GFN1-xTB (tight binding) run on diamond-cubic Ge [Fd-3m] finished: Vickers hardness (empirical estimate) = 4.998 GPa, longitudinal speed of sound in a polycrystal = 4.790 km/s, transverse speed of sound in a polycrystal = 2.587 km/s, elastic Debye temperature = 296.4 K [measured: microindentation hardness 800 kgf/mm² (single crystal), longitudinal speed of sound 5.5 km/s (single crystal), transverse speed of sound 3.18 km/s (298 K, quasi-isotropic), Debye temperature 360 K (approximate value)]
PBE run on Zr2Mn3Ge [Ama2] finished: largest spin moment on one atom = 1.500 μB